Compound & System & Theory & Remark & Bond dissociation energy D_0 [eV] \\
\hline
the gas-phase dissociation MoOClBr → MoOBr + Cl & - & PBE0-D3(BJ)//ωB97X-D3(BJ) & not checked against measurements & 4.39 \\
the gas-phase dissociation SiH(OEt) → SiH + OEt & - & PBE0-D3(BJ)//ωB97X-D3(BJ) & not checked against measurements; a structure keeps a stray imaginary mode & 4.40 \\
the gas-phase dissociation LuS → Lu + S & - & r²SCAN-D4//ωB97X-D3(BJ) & not checked against measurements; includes a large, rough spin-orbit shift; an atom's spin-orbit lowering may be too small & 5.45 \\
gas-phase dissociation Si(allyl)F3 → SiF3 + allyl & - & r²SCAN-D4//ωB97X-D3(BJ) & not checked against measurements & 3.22 \\
the gas-phase dissociation IrMe(CO)3 → IrMe(CO)2 + CO & - & PBE0-D3(BJ)//ωB97X-D3(BJ) & not checked against measurements & 1.98 \\
the gas-phase dissociation Ir(EtCp)(CO)2 → Ir(CO)2 + EtCp & - & B2GP-PLYP-D3(BJ)//ωB97X-D3(BJ) & not checked against measurements & 4.45 \\
dissociation of CF$_{3}$SO$_{3}$H into CF$_{3}$SO$_{3}$ and H in the gas phase & parent molecule: trifluoromethanesulfonic acid & ωB97M-V//ωB97X-D3(BJ) & not checked against measurements & 4.70 \\
gas-phase dissociation MeCH=NH → CH2CHNH + H & parent molecule: ethanimine & B2GP-PLYP-D3(BJ)//ωB97X-D3(BJ) & not checked against measurements & 3.87 \\